Calculated properties

With DD-RSH-CAM, we obtain for a niobium substitutional on aluminum (Nb_Al) in Al1 In1 P2 (P-4m2) a d_min(Nb–P), q = +2 of 2.39 angstrom, a niobium displacement from the lattice site in the +2 charge state of 0.01 angstrom, a d_min(Nb–P), q = +1 of 2.43 angstrom, a niobium displacement from the lattice site in the +1 charge state of 0.01 angstrom, a d_min(Nb–P), q = 0 of 2.47 angstrom and a niobium displacement from the lattice site in the 0 charge state of 0.01 angstrom.